According to PBEsol, In2AlAs2Sb in P3m1 has a unit-cell edge length a of 4.307 Å, a lattice parameter c of 10.59 Å, a crystallographic density Dx of 5.153 g cm⁻³ and a mean distance to the closest neighbouring atom of 2.583 Å. At the PBE level, cubic SnNiCu2 in #216 (at 15 GPa) shows a unit-cell edge length a of 5.888 Å, a crystallographic density Dx of 9.909 g cm⁻³, a mean distance to the closest neighbouring atom of 2.549 Å, a shortest Ni–neighbor distance in the first coordination shell of 2.549 Å, a maximum first-shell Ni–neighbour separation r_max of 2.549 Å and a volumetric change of -8.795 %. At the PBE level, monoclinic TiZrN2O in #9 (-3% biaxial strain in the (001) plane) shows a unit-cell edge length a of 8.816 Å, a b-axis length of 5.253 Å, a lattice parameter c of 5.831 Å, a crystallographic density Dx of 5.312 g cm⁻³, a mean distance to the closest neighbouring atom of 1.935 Å and a shortest O–neighbor distance in the first coordination shell of 1.961 Å. At the PBEsol level, cubic BiFeSrBaO6 in #216 (remark: not the ground state) shows a unit-cell edge length a of 8.197 Å, a crystallographic density Dx of 7.063 g cm⁻³ and a mean distance to the closest neighbouring atom of 2.121 Å. According to PBEsol, rhombohedral TiVCN in #160 (-1% uniaxial strain along [1-100]) has a unit-cell edge length a of 2.925 Å, a lattice parameter c of 14.54 Å, a crystallographic density Dx of 5.739 g cm⁻³, a mean distance to the closest neighbouring atom of 2.061 Å, a shortest Ti–neighbor distance in the first coordination shell of 2.088 Å and a maximum first-shell Ti–neighbour separation r_max of 2.110 Å. According to rVV10, monoclinic SnVAs2Cl2 in #10 has a unit-cell edge length a of 5.617 Å, a b-axis length of 3.308 Å, a lattice parameter c of 7.816 Å, a crystallographic density Dx of 4.740 g cm⁻³, a mean distance to the closest neighbouring atom of 2.484 Å and a lattice angle β of the conventional cell of 109.6 deg. At the r2SCAN level, tetragonal Ga3Te2S in #139 (at 3 GPa) shows a unit-cell edge length a of 3.920 Å, a crystallographic density Dx of 6.195 g cm⁻³, a mean distance to the closest neighbouring atom of 2.634 Å and an average distance from the Ga site to its 6 nearest neighbors of 2.824 Å. At the r2SCAN level, TaNb3VN5 in R3m (at 4 GPa) shows a unit-cell edge length a of 3.070 Å, a lattice parameter c of 37.54 Å, a crystallographic density Dx of 9.439 g cm⁻³, a mean distance to the closest neighbouring atom of 2.149 Å, a shortest N–neighbor distance in the first coordination shell of 2.063 Å and a maximum first-shell N–neighbour separation r_max of 2.226 Å. At the PBEsol level, YNi4B in P6/mmm shows a unit-cell edge length a of 4.915 Å, a lattice parameter c of 6.868 Å, a crystallographic density Dx of 7.731 g cm⁻³, a mean distance to the closest neighbouring atom of 2.228 Å, a shortest Y–neighbor distance in the first coordination shell of 2.838 Å and a maximum first-shell Y–neighbour separation r_max of 3.434 Å. According to PBE, monoclinic FeCa2SbO6 in #11 (at 1.5 GPa) (remark: not the ground state) has a unit-cell edge length a of 5.491 Å, a b-axis length of 7.733 Å, a lattice parameter c of 5.643 Å, a crystallographic density Dx of 4.904 g cm⁻³, a mean distance to the closest neighbouring atom of 2.064 Å and a shortest Fe–neighbor distance in the first coordination shell of 1.985 Å. At the LDA level, cubic NbTaRb2O6 in #225 (at 2.5 GPa) shows a unit-cell edge length a of 7.966 Å, a crystallographic density Dx of 7.105 g cm⁻³, a mean distance to the closest neighbouring atom of 2.156 Å and an average distance from the Rb site to its 12 nearest neighbors of 2.816 Å. At the PBEsol level, MgZn4O5 in R3m shows a unit-cell edge length a of 3.223 Å, a lattice parameter c of 39.32 Å, a crystallographic density Dx of 5.153 g cm⁻³, a mean distance to the closest neighbouring atom of 1.969 Å, a shortest Zn–neighbor distance in the first coordination shell of 1.967 Å and a maximum first-shell Zn–neighbour separation r_max of 1.977 Å. At the PBE level, monoclinic MoZrO5 in #6 (+1% biaxial strain in the (010) plane) shows a unit-cell edge length a of 4.014 Å, a b-axis length of 3.787 Å, a lattice parameter c of 6.657 Å, a crystallographic density Dx of 4.431 g cm⁻³, a mean distance to the closest neighbouring atom of 1.893 Å and a shortest Mo–neighbor distance in the first coordination shell of 1.775 Å. At the PBE level, monoclinic Al2GaIn2P5 in #8 (-1% biaxial strain in the (001) plane) shows a unit-cell edge length a of 13.18 Å, a b-axis length of 3.974 Å, a lattice parameter c of 9.864 Å, a crystallographic density Dx of 3.726 g cm⁻³, a mean distance to the closest neighbouring atom of 2.412 Å and a shortest Al–neighbor distance in the first coordination shell of 2.366 Å. At the PBEsol level, hexagonal Pt2Ge in #194 shows a unit-cell edge length a of 4.200 Å, a lattice parameter c of 6.011 Å, a crystallographic density Dx of 16.74 g cm⁻³, a mean distance to the closest neighbouring atom of 2.567 Å, a shortest Ge–neighbor distance in the first coordination shell of 2.425 Å and a maximum first-shell Ge–neighbour separation r_max of 2.425 Å. According to LDA, cubic TaNaO3 in #221 (at 8 GPa) has a unit-cell edge length a of 3.881 Å, a crystallographic density Dx of 7.158 g cm⁻³, a mean distance to the closest neighbouring atom of 2.101 Å, a shortest Ta–neighbor distance in the first coordination shell of 1.940 Å, a maximum first-shell Ta–neighbour separation r_max of 1.940 Å and a volumetric change of -3.324 %. Experimentally, TaNaO3 (E2_1 (perovskite type), Pm-3m) at ambient pressure has a = 3.89 Å (listed as cubic, diffraction). Experimentally, TaNaO3 (perovskite type, Pnma) at ambient pressure has a density of 7.119 g/cm³ (X-ray cell volume). According to PBE, monoclinic NiPt3Ge2Si2 in #6 (+2.4% biaxial strain in the (001) plane) has a unit-cell edge length a of 5.796 Å, a b-axis length of 3.680 Å, a lattice parameter c of 5.897 Å, a crystallographic density Dx of 11.16 g cm⁻³, a mean distance to the closest neighbouring atom of 2.439 Å and a shortest Ni–neighbor distance in the first coordination shell of 2.379 Å. According to PBE, trigonal Pb4SnSi in #156 (at 4.5 GPa) has a unit-cell edge length a of 4.517 Å, a lattice parameter c of 23.17 Å, a crystallographic density Dx of 7.915 g cm⁻³, a mean distance to the closest neighbouring atom of 2.762 Å, a shortest Sn–neighbor distance in the first coordination shell of 2.692 Å and a maximum first-shell Sn–neighbour separation r_max of 2.897 Å. According to PBE+U, orthorhombic MnCoSr2O5 in #46 has a unit-cell edge length a of 16.07 Å, a b-axis length of 5.610 Å and a lattice parameter c of 5.492 Å. According to rev-vdW-DF2, orthorhombic Mo3WSe8 in #25 has a unit-cell edge length a of 3.302 Å, a b-axis length of 13.08 Å, a lattice parameter c of 5.721 Å, a crystallographic density Dx of 7.416 g cm⁻³, a mean distance to the closest neighbouring atom of 2.538 Å and a shortest Mo–neighbor distance in the first coordination shell of 2.537 Å. According to r2SCAN, an atomically thin sheet of WNbS2Te2 has a unit-cell edge length a of 3.464 Å, a b-axis length of 6.008 Å, a mean distance to the closest neighbouring atom of 2.529 Å, a vertical height h between the lowest and highest atoms of 3.359 Å, a shortest Nb–neighbor distance in the first coordination shell of 2.440 Å and a maximum first-shell Nb–neighbour separation r_max of 2.801 Å. At the PBEsol level, orthorhombic NiPtIr2Si4 in #38 (-3.6% biaxial strain in the (010) plane) shows a unit-cell edge length a of 3.438 Å, a b-axis length of 6.377 Å, a lattice parameter c of 9.643 Å, a crystallographic density Dx of 11.79 g cm⁻³, a mean distance to the closest neighbouring atom of 2.361 Å and a shortest Ir–neighbor distance in the first coordination shell of 2.399 Å. At the PBE+U level, rhombohedral Fe17Eu2B3 in #166 shows a unit-cell edge length a of 8.836 Å and a lattice parameter c of 12.47 Å. At the PBEsol level, ilmenite-type NiMnO3 in #148 shows a unit-cell edge length a of 4.839 Å, a lattice parameter c of 13.35 Å, a crystallographic density Dx of 5.949 g cm⁻³, a mean distance to the closest neighbouring atom of 1.876 Å, a shortest Mn–neighbor distance in the first coordination shell of 1.859 Å and a maximum first-shell Mn–neighbour separation r_max of 1.936 Å. Experiment gives it a = 4.905 Å (ilmenite, 298 K). According to r2SCAN, orthorhombic MoGeSi in #43 has a unit-cell edge length a of 4.692 Å, a b-axis length of 8.774 Å, a lattice parameter c of 8.293 Å, a crystallographic density Dx of 7.653 g cm⁻³ and a mean distance to the closest neighbouring atom of 2.571 Å. At the r2SCAN level, Mo5Si3 in P63/mcm (-3% uniaxial strain along [0001]) shows a unit-cell edge length a of 7.331 Å, a lattice parameter c of 4.892 Å, a crystallographic density Dx of 8.226 g cm⁻³, a mean distance to the closest neighbouring atom of 2.505 Å, a shortest Mo–neighbor distance in the first coordination shell of 2.446 Å and a maximum first-shell Mo–neighbour separation r_max of 3.088 Å. Experimentally, unstrained Mo5Si3 (hexagonal, P63/mcm) has a = 7.271, c = 4.992 Å (stabilized by carbon) and a density of 8.17 g/cm³ (stabilized by carbon). At the PBEsol level, monoclinic PtPdGeSi in #6 (at 5 GPa) shows a unit-cell edge length a of 5.632 Å, a b-axis length of 3.538 Å, a lattice parameter c of 6.000 Å, a crystallographic density Dx of 11.17 g cm⁻³, a mean distance to the closest neighbouring atom of 2.446 Å and a shortest Ge–neighbor distance in the first coordination shell of 2.468 Å. At the PBE level, tetragonal MoW3GeSi7 in #107 (-3% biaxial strain in the (110) plane) shows a unit-cell edge length a of 4.555 Å, a lattice parameter c of 15.34 Å, a crystallographic density Dx of 9.572 g cm⁻³, a mean distance to the closest neighbouring atom of 2.537 Å, a shortest Si–neighbor distance in the first coordination shell of 2.519 Å and a maximum first-shell Si–neighbour separation r_max of 2.639 Å. At the PBE level, orthorhombic TaSc3O7 in #20 (+2% biaxial strain in the (001) plane) shows a unit-cell edge length a of 7.451 Å, a b-axis length of 10.30 Å, a lattice parameter c of 7.052 Å, a crystallographic density Dx of 5.248 g cm⁻³, a mean distance to the closest neighbouring atom of 2.035 Å and a shortest Ta–neighbor distance in the first coordination shell of 1.913 Å. According to r2SCAN, monoclinic MnCdSe2 in #6 (+1% biaxial strain in the (100) plane) has a unit-cell edge length a of 7.270 Å, a b-axis length of 4.301 Å, a lattice parameter c of 7.418 Å, a crystallographic density Dx of 4.946 g cm⁻³, a mean distance to the closest neighbouring atom of 2.573 Å and a shortest Cd–neighbor distance in the first coordination shell of 2.643 Å. At the r2SCAN level, rhombohedral NbZr3C4 in #166 (+2% biaxial strain in the (0001) plane) shows a unit-cell edge length a of 3.352 Å, a lattice parameter c of 31.91 Å, a crystallographic density Dx of 6.652 g cm⁻³, a mean distance to the closest neighbouring atom of 2.336 Å, a shortest C–neighbor distance in the first coordination shell of 2.299 Å and a maximum first-shell C–neighbour separation r_max of 2.373 Å. At the PBEsol level, tetragonal NiCo2Mo2 in #139 (+1.5% biaxial strain in the (110) plane) shows a unit-cell edge length a of 2.591 Å, a lattice parameter c of 18.52 Å, a crystallographic density Dx of 9.850 g cm⁻³, a mean distance to the closest neighbouring atom of 2.486 Å, a shortest Mo–neighbor distance in the first coordination shell of 2.577 Å and a maximum first-shell Mo–neighbour separation r_max of 2.626 Å.